Calculated properties

Task: estimate the r²SCAN+rVV10 result for CsHgAs [P63/mmc].
Answer: volume 34.2 Å³/atom

Q: What does r²SCAN give for melilite FeO7Si2Sr2?
A: The volume is 14.1 Å³/atom.

Q: What does r²SCAN+rVV10 give for Ge3K2O7 [C2/c]?
A: The volume is 12.5 Å³/atom.

Q: What does rev-vdW-DF2 give for Ca2InSbSe4 [Cmmm]?
A: The volume is 26.6 Å³/atom.